Computed values

formula & space group & case & functional & electron work function [eV] \\
\hline
Pt4Cu & I4/m, #87 & (110) surface plane, d_slab = 12.9 Å & DFT-LDA & 5.49 \\
Mg5Zr4 & I4/mmm & (100) surface, 9.8 Å film & DFT (PBEsol) & 3.24 \\
TiZnGa & - & (11-20) film, about 8 Å thick & r2SCAN-L & 4.54 \\
Hf3MnIr2 & P4/mmm & (110) surface, 9.2 Å film & DFT (r2SCAN) & 4.07 \\